amorphous InGaZnO_x (In/Ga/Zn molar ratio 2/1/2), In atom (neighbours O at 2.02, 2.11, 2.14 and 2.23 Å; nearest metal Ga at 2.95 Å; 2.4 Å from the defect) at an O vacancy (charge +2; the missing O was bonded to 2 In and 1 Ga; nearest metals Ga at 2.0 Å, In at 2.4 Å, In at 2.4 Å, Zn at 3.1 Å and Ga at 3.3 Å) by LAK on r²SCAN geometries (remark: such values missed their lab check, which had only other elements; a learned potential made the glass) => C_Q(¹¹⁵In) -302 MHz, quadrupolar asymmetry 0.44
amorphous InGaZnO_x (In/Ga/Zn molar ratio 3/2/1), In atom (bonded to 5 O and 1 H; to 5 O without the defect; 2.22 Å from the defect) at an O vacancy holding one H (charge -1; as H on metal; the missing O was bonded to 2 In, 1 Ga and 1 Zn; nearest metals Ga at 1.9 Å, Zn at 2.1 Å, In at 2.2 Å, In at 2.4 Å and In at 3.6 Å) by HSE06 on r²SCAN geometries (remark: such values missed their lab check, which had only other elements; a learned potential made the glass; it may ionize in a larger cell; metals trap two of the electrons, and in HSE06 such forms are almost never as stable as charge +1) => C_Q(¹¹⁵In) -309 MHz
amorphous oxide of In and Ga in the atomic ratio 1:2, In atom (bonded to 5 O; 3.96 Å from the defect) at interstitial H (charge -1; as a hydroxyl; nearest metals Ga at 2.5 Å, In at 2.7 Å, Ga at 3.1 Å, In at 3.2 Å and Ga at 3.2 Å) by HSE06 on r²SCAN geometries (remark: such values missed their lab check, which had only other elements; a learned potential made the glass; the structure isn't a minimum in HSE06; metals trap two of the electrons, and in HSE06 such forms are almost never as stable as charge +1; includes a lasting rearrangement of the glass) => C_Q(¹¹⁵In) 207 MHz
amorphous InGaZnO_x (In/Ga/Zn molar ratio 4/1/1), In atom (bonded to 7 O at 2.07 to 2.55 Å), defect-free, melt-quenched sample 7 by HSE06 on r²SCAN geometries (remark: such values missed their lab check, which had only other elements; a learned potential made the glass) => C_Q(¹¹⁵In) -238 MHz
amorphous InGaZnO_x (In/Ga/Zn molar ratio 10/1/1), In atom (bonded to 5 O; to 6 O without the defect; 2.28 Å from the defect) at an O vacancy (charge +2; the missing O was bonded to 2 In and 1 Zn; nearest metals Zn at 2.2 Å, In at 2.3 Å, In at 2.9 Å, Ga at 3.0 Å and In at 3.6 Å) by LAK on r²SCAN geometries (remark: such values missed their lab check, which had only other elements; a learned potential made the glass) => C_Q(¹¹⁵In) -217 MHz
amorphous oxide of In and Zn in the atomic ratio 2:1, In atom (neighbours O at 2.11, 2.20, 2.20 and 2.23 Å; H at 1.80 Å; nearest metal In at 3.14 Å; 1.8 Å from the defect) at an O vacancy holding one H (charge +1; as H on metal; the missing O was bonded to 3 In and 1 Zn; nearest metals In at 2.3 Å, In at 2.4 Å, In at 2.4 Å, Zn at 2.7 Å and In at 2.9 Å) by HSE06 on r²SCAN geometries (remark: such values missed their lab check, which had only other elements; a learned potential made the glass; the structure isn't a minimum in HSE06; includes a lasting rearrangement of the glass) => C_Q(¹¹⁵In) -242 MHz, quadrupolar asymmetry 0.29
amorphous oxide of In and Zn in the atomic ratio 5:1, In atom (bonded to 6 O; 2.71 Å from the defect) at interstitial H (charge +1; as a hydroxyl; nearest metals Zn at 2.4 Å, In at 2.6 Å, In at 2.7 Å, In at 3.0 Å and In at 3.1 Å) by r2SCAN meta-GGA (remark: such values missed their lab check, which had only other elements; a learned potential made the glass) => C_Q(¹¹⁵In) 193 MHz, quadrupolar asymmetry 0.36
amorphous-phase In2O3, In atom (with a share of the trapped electrons; neighbours O at 2.15, 2.15, 2.18, 2.21 and 2.45 Å; nearest metal In at 2.86 Å; 2.67 Å from the defect) at interstitial H (charge -1; as a hydroxyl; nearest metals In at 2.4 Å, In at 2.5 Å, In at 2.7 Å, In at 2.9 Å and In at 2.9 Å) by LAK on r²SCAN geometries (remark: such values missed their lab check, which had only other elements; a learned potential made the glass; it may ionize in a larger cell; metals trap two of the electrons, and in HSE06 such forms are almost never as stable as charge +1; includes a lasting rearrangement of the glass) => C_Q(¹¹⁵In) 225 MHz, quadrupolar asymmetry 0.23
amorphous In-Ga oxide (In:Ga = 2:1), In atom (bonded to 6 O; 3.22 Å from the defect) at an O vacancy (charge 0; the missing O was bonded to 2 In and 1 Ga; nearest metals Ga at 1.7 Å, In at 1.9 Å, In at 2.4 Å, In at 3.0 Å and Ga at 3.1 Å) by r2SCAN meta-GGA (remark: such values missed their lab check, which had only other elements; a learned potential made the glass; the sign means little, as η is near 1) => C_Q(¹¹⁵In) -231 MHz, quadrupolar asymmetry 0.98
amorphous oxide of In and Ga in the atomic ratio 3:1, In atom (bonded to 6 O at 2.14 to 2.29 Å), defect-free, melt-quenched sample 7 by r2SCAN meta-GGA (remark: such values missed their lab check, which had only other elements; a learned potential made the glass; the sign means little, as η is near 1) => C_Q(¹¹⁵In) 149 MHz, quadrupolar asymmetry 0.90
amorphous InGaZnO_x (In/Ga/Zn molar ratio 3/1/1), In atom (bonded to 6 O at 2.11 to 2.36 Å), defect-free, melt-quenched sample 5 by r2SCAN meta-GGA (remark: such values missed their lab check, which had only other elements; a learned potential made the glass; the sign means little, as η is near 1) => C_Q(¹¹⁵In) 157 MHz, quadrupolar asymmetry 0.92
amorphous oxide of In and Ga in the atomic ratio 1:5, In atom (with a share of the trapped electrons; neighbours O at 2.09, 2.18, 2.23 and 2.42 Å; nearest metal Ga at 2.58 Å; 3.24 Å from the defect) at an O vacancy holding one H (charge -1; as H on metal; the missing O was bonded to 3 Ga; nearest metals Ga at 1.7 Å, Ga at 1.8 Å, Ga at 2.2 Å, In at 3.2 Å and Ga at 3.4 Å) by HSE06 on r²SCAN geometries (remark: such values missed their lab check, which had only other elements; a learned potential made the glass; metals trap two of the electrons, and in HSE06 such forms are almost never as stable as charge +1) => C_Q(¹¹⁵In) -345 MHz, quadrupolar asymmetry 0.68